First-principles data

BeHgPbSe4 in I-4; DFT (r2SCAN); bulk modulus 36 GPa
Pb6SiGeO2 in P4/mmm, on the lattice of Ca6SiGeO2; DFT (PBEsol); bulk modulus 124 GPa
Cs2HgS4Sn in C2; MACE-MPA-0 (machine-learned potential); bulk modulus 18 GPa
MgMnRh2 in R-3m; PET-OMat-S (machine-learned potential); bulk modulus 140 GPa
Co4FeMn3 in I4/mmm; MEAM (force field); bulk modulus 185 GPa
NiSbSn in R-3m; PET-OMat-S (machine-learned potential); bulk modulus 77 GPa
Ba2GaO4 in I4/mmm; hybrid DFT (HSE06); bulk modulus 93 GPa
AlNi5Re in P4/mmm; PET-OMat-S (machine-learned potential); bulk modulus 171 GPa